Formula, Case, Theory, Mean bond length from Ru to the ligand's alcohol O [Å], Average Ru–O(carboxyl) bond length [Å], Average ruthenium–water bond length [Å], Number of H-bonds donated by the solute to the outer waters, Number of H-bonds accepted by the solute from the outer waters
[Ru(C4H4O6)(H2O)4]⁺(aq), "octahedral, doublet, ligand bound by 1 alcohol O and 1 carboxyl O, protonated at alcohol O and carboxyl O; ligand, in any protonation state: L-tartrate", B3LYP-D4/C-PCM with 12 explicit outer waters, 1.946, 2.058, 2.085, 8, 5